{"formula": "cubic iron monoaluminide (FeAl)", "sg": "Pm-3m", "case": "(112)[-1-11] shear loading, all other σij = 0", "xc": "DFT-r2SCAN", "remark": "this method missed its lab check; a lower, probably false magnetic state was set aside; run without spin, though a magnetic state lies lower at the highest stress; in r2SCAN an instability sets in before the peak", "ideal shear strength (first maximum of the true stress) [GPa]": 15.9, "theoretical strength as a fraction of the shear modulus (τth/μ)": 0.173}
{"formula": "amorphous-phase GeSe2", "case": "one CH4 molecule, at one cell's bottleneck, in a ring of 10 Ge and 10 Se atoms, centred 2.56 Å from the nearest atom of the undisturbed glass, closest contact H to Se 2.61 Å, at the transition state", "xc": "r2SCAN+rVV10", "remark": "a learned potential made the glass", "rigid-host harmonic frequency ω of guest mode 13 (in descending order of frequency) [1/cm]": 210, "rigid-host harmonic frequency ω of guest mode 14 (in descending order of frequency) [1/cm]": 170}
{"formula": "NiCl2(10-14)", "case": "ligand transfer Cl* + SiI(CH3)3 → I* + SiCl(CH3)3, which hands I to a top Ni atom (originally bonded to 5 Cl), 1.44 nm² cell", "xc": "r2SCAN+rVV10", "bond distance of the new I–Ni bond in the final state [Å]": 2.60}
{"formula": "reaction Zr(CH3CH(CH2)CH3)Cl3* → Zr(CH3C(CH2)CH3)Cl3* + H* on Al-terminated D023-ZrAl3(110)", "xc": "r2SCAN+rVV10//rev-vdW-DF2", "remark": "the same calculation in rev-vdW-DF2 missed its lab check; the barrier may be too low, as DFT didn't follow the whole path", "Ea from the adsorbed reactant [eV]": 0.47}
{"formula": "silicon (Si)", "case": "Al–Ga complex (AlSi–GaSi), total magnetic moment 1 μB for q = -1 and 0 μB for q = -2", "xc": "HSE06 + one-dimensional multiphonon theory", "remark": "the pair isn't bound at some charges; from an extrapolated curve; other routes probably dominate; such values missed their lab check badly, and real capture can be far faster", "direct multiphonon-emission cross section for valence-band hole capture at 300 K, q = -2 [cm²]": 1.9e-23, "direct multiphonon-emission cross section for valence-band hole capture at 450 K, q = -2 [cm²]": 5.9e-22, "direct multiphonon rate coefficient for hole capture at T = 300 K into the defect with initial charge q = -2 [cm³/s]": 2.9e-16, "thermal activation energy of σp near 300 K, hole capture by the defect in charge state -2 [eV]": 0.21}
{"formula": "(0001) surface of ruthenium with every fcc hollow occupied by one hydrogen atom", "case": "C atom (in C4H9O; bonded to 2 H and 2 C; one of 2 alike) of reacted butanal (turned into C4H9O (with H from the slab, on Ru)), adsorption density 0.99 nm⁻²", "xc": "r2SCAN ΔSCF on r2SCAN+rVV10 geometries", "remark": "not checked against measurements; other products may be lower", "initial-state part of the C 1s shift (relative to C bonded to 2 H and 2 C in gaseous butanal, a mean over 2 such atoms, after adding the adsorbate-free surface's work function) [eV]": 0.25}
{"formula": "gaseous Mg2(C9H20NSi)4 in the saturated vapor over solid Mg2(C9H20NSi)4 (C9H20NSi has SMILES C[Si](C)(C)[N-]C1CCCCC1)", "case": "crystalline molecular solid, P-1 symmetry, primitive-cell Z = 1", "xc": "rev-vdW-DF2", "remark": "this method missed its lab check on differences between like compounds; melting and decomposition are ignored; this method overstates metal-organics' vapor pressures, on average over tenfold; a very soft mode may overstate the entropy and pressure; this functional's sublimation energies depend on the pseudopotentials", "molar fraction at a saturation vapour pressure of 1 Torr": 0.0046}
{"formula": "(0001) surface of β-Si3N4 bearing 6.0 NH2 and 6.0 NH per square nanometer", "case": "band of the rock of CH3 bonded to Si (the lower in wavenumber of 2 such; one mode per cell) at the reacting site after the step N-H* + SiMe3(NMe2) → N-SiMe2(NMe2)* + CH4, computational cell 1.5 nm² in area", "xc": "rev-vdW-DF2", "remark": "such values missed their lab check in r2SCAN+rVV10; the product may have lower forms", "ν̃_harm [1/cm]": 735}